Formula & Symmetry & Case & Functional & Remark & Result \\
\hline
clean GaAs(110) & - & reaction H2O → OH* + H* (dissociative adsorption), surface supercell of 1.35 nm² & r2SCAN+rVV10 & - & H-As distance at the transition state (a bond that the reaction forms) 1.69 Å; O-Ga distance at the transition state (a bond that the reaction forms) 1.88 Å; H-O distance at the transition state (a bond that the reaction breaks) 1.47 Å; lower bound on the transition state's imaginary frequency 741 cm-1 \\
ordered In$_{0.75}$Al$_{0.25}$As & P$\bar{4}$3m, cubic & Fe$_\text{i}$, ordered structure, atoms exchanged with the bulk elements & rev-vdW-DF2 with HSE06 band edges & a lower state may be missing; not checked against measurements & formation energy with Fermi level in mid gap 2.02 eV; most stable charge with Fermi level in mid gap 2 e \\
ZnGaInO$_4$ & P2/m, monoclinic & (V$_\text{Zn}$ + W$_\text{In}$) complex, cation-ordered structure, In site coordinated by 6 O, average distance 2.19 Å, total magnetic moment 1 μB for q = +2 and 0 μB for q = +1 & DD-r2SCAN & the carrier changes its orbital on the way; from an extrapolated curve; such barriers missed their lab check, and real ones can be far lower & classical capture barrier from the configuration-coordinate curves (hole capture at charge +1) 0.02 eV \\
fluorinated α-Al2O3(0001), with 10.2 F per nm² & - & ligand transfer F* + SiHCl(CH3)2 → H* + SiFCl(CH3)2, which hands H to a top Al atom (originally bonded to 2 O and 2 F), 1.37 nm² cell & rev-vdW-DF2//r2SCAN+rVV10 & r2SCAN+rVV10 missed its lab check on barriers; the starting site has a lower form & activation barrier (from the adsorbed state) 0.70 eV; transition-state energy (relative to the separated reactants) 0.32 eV; reverse barrier (from the adsorbed products) 0.50 eV \\
F occupying an interstitial site under the N-terminated (10$\bar{1}$1) surface of epsilon-TaN & - & 1.2 F/nm², most stable site at depth ≤ 2.15 Å & rev-vdW-DF2 & metastable, as a structure with a displaced host atom lies lower & vibrational frequency of F in the fixed host (lowest of three modes) 483 cm⁻¹; vibrational frequency of F in the fixed host (middle of three modes) 520 cm⁻¹; vibrational frequency of F in the fixed host (highest of three modes) 524 cm⁻¹ \\
4H-SiC & - & vanadium-for-Si substitution complexed with a F-for-C substitution, ground-state structure at each charge state q & r2SCAN & not checked against measurements & transition level above valence band (0/-1) 2.24 eV; pressure coefficient of the transition level's height above the valence band (0/-1) 4 meV/GPa; pressure coefficient of the transition level's depth below the conduction band (0/-1) -1 meV/GPa \\
V_Si near the interface of HfO$_2$-capped SiO$_2$ on Si(110) & - & at a depth of 2.8 Å in the Si from interface 1, between its upper (110) surface and SiO$_2$, site bound to 4 Si & HSE06 & one site in one model; one charge is only metastable; includes a wider rearrangement of the stack; not converged with the cell's size; this method missed its lab check & transition level above valence band of Si (+2/0) -0.13 eV; transition level below conduction band of Si (+2/0) 1.25 eV; transition level above valence band of amorphous SiO2 (+2/0) 3.42 eV; transition level below conduction band of amorphous SiO2 (+2/0) 4.05 eV; transition level above valence band of amorphous HfO2 (+2/0) 2.73 eV; transition level below conduction band of amorphous HfO2 (+2/0) 2.82 eV \\
hexagonal La2O3 & P-3m1 & F on O's site next to Zr on La's site, charge +1, spin 1/2, on the O site with 6 La at a mean 2.73 Å, about C1 symmetry, nucleus: F with 5 La at 2.62 to 2.92 Å and 2 O at 2.95 to 3.00 Å, part of the defect, 3.32 Å from the atom with the most spin & HSE06 & - & net spin on the atom (in its Voronoi cell) 0.004 electrons; net p spin on the atom (in its PAW sphere) 0.001 electrons \\
polar orthorhombic (Pca21) Hf0.5Zr0.5O2 with Sc on 12.5% of the cation sites and compensating vacancies on 3.12% of the O sites & - & clamped to the polar phase's (111) plane at -2% biaxial strain, in its own lowest orientation, one quasi-random Hf14Zr14Sc4O62 cell & HSE06 on r2SCAN+rVV10 geometries & not checked against measurements; the best-oriented polar phase is strongly distorted & calculated band gap (counting any defect levels) 5.31 eV \\
rutile TiO$_2$ & P4$_2$/mnm, tetragonal & Pt$_\text{Ti}$, M$_{tot}$ = 0 μ_B at q = 0, M$_{tot}$ = 1 μ_B at q = -1 & DD-r2SCAN & depends on the cell's size; the host also self-traps holes; such values missed their lab check & vertical emission energy if radiative (hole capture at charge -1) 2.11 eV \\
F-43m phase of SiGe with V-for-Si substitution at 6.25% of the Si positions (doping level 1.5×10²¹ cm⁻³) & - & chemically ordered alloy, periodic neutral impurities, r2SCAN lattice of the undoped host, spin-orbit coupling neglected & HSE06 on r2SCAN geometries & not checked against measurements; its carriers are neither clearly free nor bound & shift of the conduction band edge on doping (aligned at the host's cores) 0.046 eV; spectral weight kept by the conduction band edge 66 %; share of the conduction band edge on V 17 % \\
SiMe3Cl adsorbed on amorphous Ta2O5 with 4.7 OH per nm² & - & coverage 0.79 per nm², reacted: split into SiC3H9 (on O) and Cl (unbound), 1 Si-Cl bond opened & ωB97M-V//r2SCAN+rVV10 & not checked against measurements; one small patch, and a learned potential made the glass; the surface is metastable, as it has a lower form; other products may be lower & reactive adsorption energy from the gas (negative if exothermic) -1.43 eV \\
amorphous Si3N4 with 4.3 NH2 and 4.3 NH per nm² & - & reaction NH2* + H2S → SH* + NH3 (surface group's replacement), simulation cell of area 1.16 nm² & r2SCAN+rVV10 & one patch of a glass that a learned potential made & H-N distance at the transition state (a bond that the reaction forms) 1.02 Å; Si-S distance at the transition state (a bond that the reaction forms) 2.73 Å; S-H distance at the transition state (a bond that the reaction breaks) 2.49 Å; Si-N distance at the transition state (a bond that the reaction breaks) 1.87 Å \\
IrF$_6$* → IrF$_5$* + F* on Al/Ir-terminated IrAl(110) with 6.8 preadsorbed CH$_3$ per nm² & - & A = 1.02 nm² & harmonic transition-state theory on r2SCAN+rVV10//rev-vdW-DF2 & the same calculation in rev-vdW-DF2 missed its lab check on clean surfaces' barriers; the saddle has no imaginary mode on a rigid slab; any barrier to entering the layer is left out; may be too fast, as any rise to the separated fragments isn't counted & log10 of the reaction probability per collision from the gas (300 °C, if the layer doesn't block it) 0.0 \\
antipolar orthorhombic (Pbca) ZrO$_2$ co-doped with 12.5 cat.% Sc and 6.25 cat.% Mo & - & fully relaxed, single Zr$_{26}$Sc$_4$Mo$_2$O$_{64}$ SQS & r2SCAN+rVV10 & not checked against measurements & energy relative to the polar Pca21 phase -3.9 meV per formula unit \\
indium zinc oxide (amorphous, 5 In per 1 Zn) & - & O atom (bonded to 4 In; 3.97 Å from the defect) at interstitial H (charge -1; as H on metal; nearest metals In at 1.8 Å, In at 1.9 Å, Zn at 2.2 Å, Zn at 3.5 Å and In at 3.5 Å) & LAK on r2SCAN geometries & such values missed their lab check; a learned potential made the glass; usually not the lowest form at this charge & quadrupole coupling C_Q of ¹⁷O -2.46 MHz \\